DFT results

[r2SCAN] tetragonal HfRh₄Ga₃ (No. 123), neutral Rh_Ga center (site 1 of 3), 32-atom cell, from the pure elements: formation energy = 2.1 eV
[r2SCAN] tetragonal WPd₂Ag (No. 123), neutral Ag_Pd center, 32-atom cell, from the pure elements: formation energy = 1.0 eV
[PBEsol] monoclinic PbCdSn₂Te₄ (No. 10), neutral V_Cd center, 32-atom cell, from the pure elements (remark: doubtful): formation energy = 1.0 eV
[BEEF-vdW] In2Al3Sb5 (I-4m2), neutral Al vacancy (site 2 of 2), 30-atom cell, from the pure elements (remark: doubtful: it includes the strain energy of another functional's geometry): formation energy = 2.0 eV
[vdW-DF2] trigonal Ti₃Co₂Ga₃ (No. 157), neutral Ga_Ti center, 24-atom cell, from the pure elements (remark: doubtful: it includes the strain energy of another functional's geometry): formation energy = 1.7 eV
[PET-OMAD-S (machine-learned potential)] Zr5AlSn3 (P63/mcm), neutral Sn vacancy, 36-atom cell, from the pure elements: formation energy = 3.7 eV
[rev-vdW-DF2] monoclinic Ta₄MoSe₁₀ (No. 8), neutral V_Ta center (site 1 of 4), 45-atom cell, from the pure elements (remark: doubtful: it includes the strain energy of another functional's geometry): formation energy = 4.1 eV
[HSE06] WV₃Se₈, neutral Vac_Se center (site 3 of 4) in a sheet, 36-atom cell, from the pure elements (remark: doubtful: it includes the strain energy of another functional's geometry): formation energy = 2.2 eV